Calculated properties

With r²SCAN, we obtain for CaTlN in P4/nmm, #129 a modulus of rigidity of 40 GPa and a Young's modulus of elasticity of 99 GPa.
Calculations on ordered TiGe0.5Si1.5 in Amm2, #38 with r²SCAN yield an enthalpy of formation of -0.49 eV atom⁻¹.
Calculations on Ga4ZnBe3As4Te4(110) surface in P2221, #17 with r²SCAN yield a valence band maximum below the vacuum level of 5.25 eV.
With r2SCAN+rVV10, we obtain for K2NH2(100) surface in C2, #5 (remark: perhaps lowered by a distortion) a γ_surf of 0.17 J/m2.